{"compound": "AgAsTeO6", "space_group": "P-31c, No. 163", "method": "r²SCAN", "bulk modulus B_0 [GPa]": 92}